Computed values

With LAK on r²SCAN geometries, we obtain for an O atom (bonded to 3 Ga; 2.50 Å from the defect) at interstitial H (charge -1; as H on metal; nearest metals Zn at 1.6 Å, Zn at 1.9 Å, Ga at 2.2 Å, Ga at 3.0 Å and Ga at 3.1 Å) in amorphous gallium zinc oxide with an atomic Ga:Zn ratio of 1:1 (remark: such values missed their lab check; a learned potential made the glass; usually not the lowest form at this charge) a NQCC C_Q for ¹⁷O of 6.15 MHz. Calculations on an O atom (bonded to 3 In and 1 Zn; to 2 In and 1 Zn without the defect; 3.42 Å from the defect) at an O vacancy holding one H (charge -1; as H on metal; the missing O was bonded to 2 In and 2 Zn; nearest metals Zn at 2.0 Å, Zn at 2.1 Å, In at 2.1 Å, In at 2.3 Å and In at 3.7 Å) in a-In–Ga–Zn–O with cation ratio In:Ga:Zn = 5:1:6 with LAK on r²SCAN geometries (remark: such values missed their lab check; a learned potential made the glass; metals trap two of the electrons, and in HSE06 such forms are almost never as stable as charge +1; includes a lasting rearrangement of the glass) yield a NQCC C_Q for ¹⁷O of 1.78 MHz. With DFT-r2SCAN, we obtain for an O atom (bonded to 2 In and 1 Zn; 3.08 Å from the defect) at an O vacancy holding one H (charge +1; as H on metal; the missing O was bonded to 2 In and 1 Ga; nearest metals Ga at 1.5 Å, In at 2.2 Å, In at 2.7 Å, Ga at 3.5 Å and Ga at 3.6 Å) in a-InGaZnO4 obtained at a quenching rate of 270 K ps⁻¹ (remark: such values missed their lab check; a learned potential made the glass) a NQCC C_Q for ¹⁷O of 5.49 MHz and an EFG tensor asymmetry of 0.62. Calculations on an O atom (bonded to 3 Ga; 2.89 Å from the defect) at interstitial H (charge -1; as H on metal; nearest metals Ga at 1.6 Å, Ga at 2.1 Å, Ga at 3.0 Å, Ga at 3.1 Å and Zn at 3.3 Å) in amorphous gallium zinc oxide with an atomic Ga:Zn ratio of 5:1 with LAK on r²SCAN geometries (remark: such values missed their lab check; a learned potential made the glass; usually not the lowest form at this charge; includes a lasting rearrangement of the glass) yield a NQCC C_Q for ¹⁷O of 4.65 MHz.